According to r²SCAN+SOC, Ta5Ti3C4 (tantalum titanium carbide) (space group No. 8) has a formation enthalpy of -0.7 eV atom⁻¹.
At the PET-OMat-S (machine-learned potential) level, Ta2MoWN4 (space group Amm2) shows a formation enthalpy of -0.8 eV atom⁻¹.
At the r2SCAN level, B1 Ga2 P3 (space group No. 44) shows a formation enthalpy of -0.4 eV atom⁻¹.
According to GAM, Li2TlSbO4 (space group I-42m) has a formation enthalpy of -1.4 eV atom⁻¹.